Simulation summary

According to PBE, MgCd3Se4 (space group P-43m) has a hole effective mass m$_{h}$* harmonically averaged over directions of 0.254 m_e. According to PET-OMat-S (machine-learned potential), GaInNAs (space group P3m1) has a volume of 19.5 Å^3/atom. According to PET-OMat-S (machine-learned potential), LaPtSi (space group I4$_{1}$md) has an enthalpy of formation of -1.15 eV per atom. According to r2SCAN+D3(BJ), an ultrathin sheet of TaS$_{2}$ (parallel-stacked bilayer with S directly above non-interfacial S) has a DOS within ~0.2 eV of E$_{F}$ of 0.516 states/eV per atom and an adhesion energy between the two layers of 0.436 J/m².